First-principles data

According to r²SCAN, InBi (space group P4/mmm, no. 123) (at a pressure of 1 GPa) has a volumetric change of -2.214 %.
According to PBEsol, Nb6CuAsP (space group P-6, no. 174) (+2.4% (0001) biaxial strain, out-of-plane dimension fixed) has a D(E) averaged from about 0.2 eV below to about 0.2 eV above E_F of 0.923 states/eV per atom, a strain energy E_s of 22.21 meV per atom and a mean biaxial stress (tension positive) of 8.665 GPa.
According to PBEsol, TiNiCuAl (space group P-3m1, no. 164) has a bulk modulus B_0 of 156 GPa.
According to PET-OMat-S (machine-learned potential), IrAgZnGa (space group F-43m, no. 216) has a Voigt–Reuss–Hill shear modulus of 28.40 GPa, a VRH Young's modulus of 79.89 GPa, an elastic tensor component C11 of 151.2 GPa, an elastic tensor component C12 of 137.7 GPa, an elastic tensor component C44 of 65.79 GPa and a Poisson's ratio (Hill) of 0.406.
At the r²SCAN+rVV10 level, WMo2Te6 (space group C2/m) shows a volume per atom of 25.9 Å^3/atom.
According to PBEsol, Cu4InSn2Sb (space group Pmm2) has a formation energy per atom of 0.02 eV per atom.
According to HSE06+D3(BJ), C28H22O2S4 (space group P21/c, no. 14) (at a pressure of 1 GPa) (remark: doubtful: the cell isn't fully relaxed) has an electron band mass of 2.34 m_0.
At the r²SCAN level, SrCuMn2F8 (space group Cmmm, no. 65) (remark: doubtful) shows a max. atomic spin moment m_s of 4.539 μ_B.